First-principles data

Formula; System; Functional; Remark; Ru 3d5/2 core-level binding energy (CLBE, Fermi-level reference, aligned to one measured peak) [eV]; Ru 3d5/2 BE shift from the substrate signal [eV]
clean Ru(0001); "surface Ru atom (bonded to 9 Ru, and to C of the adsorbate; level with the adsorbate-free surface's top heavy atom; one of 9 alike) beside the adsorbed product of the step AlMe2* → AlMe* + Me* (earlier: AlMe3 monomer dissociates at its bond to Me), areal coverage of 0.99 per square nanometer"; PBEsol ΔSCF on r2SCAN+rVV10 geometries; "its lab check passed, but had no case like this; one Me had left the Al atom beforehand, which the equation doesn't show; the product may have lower forms"; 279.82; -0.17